formula & case & method & remark & initial-state Ga 1s binding-energy shift (relative to its element's mean in the defect-free film) [eV] & initial-state Ga 1s binding-energy shift (relative to the same atom without the defect) [eV] \\
\hline
low-density a-InGaZnO$_{4}$ model with ρ = 5.24 g·cm⁻³ & Ga atom (bonded to 4 O; to 5 O without the defect; 2.01 Å from the defect) at an O vacancy (charge +2; the missing O was bonded to 1 In, 2 Ga and 1 Zn; nearest metals Ga at 1.9 Å, Ga at 2.0 Å, Zn at 2.1 Å, In at 2.5 Å and Zn at 3.7 Å) & r²SCAN & not checked against measurements; a learned potential made the glass; includes a lasting rearrangement of the glass; without the cell's charged background, about 0.2 eV higher per unit of positive charge; with the core hole its sign may differ & 0.14 & 0.23 \\